Computed values

| Crystal | Space group | System | Functional | Average distance from each atom to its closest neighbor [angstrom] | Slab thickness d between the centres of the outermost atoms [angstrom] | Minimum distance between any two atoms [angstrom] |
|---|---|---|---|---|---|---|
| MgCd2ZnS2O2 | Amm2 | (110) surface, 3.5 Å film | GGA-PBE | 2.033 | 3.739 | 1.908 |
| intermetallic TiCo(110) | Pm-3m, No. 221 | film thickness 10.4 Å | GGA-PBEsol | 2.471 | 8.431 | 2.350 |